{"compound": "kesterite Cu₂MgSnSe₄(110)", "system": "outermost layer Se, subsurface CuSn", "method": "r²SCAN", "work function φ [eV]": 5.2}